Computed values

At the r2SCAN, with independent particles level, tetragonal PtInGe (space group P4/nmm) shows an imaginary refractive index k of the film at 365 nm of 2.44 and a film refractive index at 365 nm of 2.05.
According to Meep, on r2SCAN+rVV10, hexagonal SrIn2Bi2 (space group P6_3/mmc) has an image contrast of the mask's dense lines of 93.2 % and a mask's best-focus shift between two pitches of 16.9 nm.